crystal, space group, method, remark, mixing energy relative to MgCr₅Te₈ and MgCr₅Se₈ in the F4̄3m structure [meV per atom]
monoclinic MgCr₅Te₃Se₅, Cm, optB88-vdW, doubtful: it includes the strain energy of another functional's geometry, 3.939